Calculated properties

WSiC2 (space group P3m1) by PBEsol → heat of formation 0.2 eV/atom
MgCdZn2S4 (space group Cm) by PBEsol → heat of formation -0.9 eV/atom
Cs3BiSbI9 (space group P3m1) by r2SCAN (remark: doubtful: it includes the strain energy of another functional's geometry) → heat of formation -1.2 eV/atom
CdSbSnI (space group Pmmn) by RPBE (remark: doubtful: it includes the strain energy of another functional's geometry) → heat of formation -0.1 eV/atom
WSO₆ (space group P4/mmm) by PBE → heat of formation -0.8 eV/atom
Mg₂Hg₃SeTe₄ (space group Imm2) by r2SCAN → heat of formation -0.5 eV/atom
HfTe₂ (space group P-3m1) by r2SCAN+rVV10 → heat of formation -1.0 eV/atom
ZnZrH₆ (space group R-3m) by PBEsol → heat of formation 0.0 eV/atom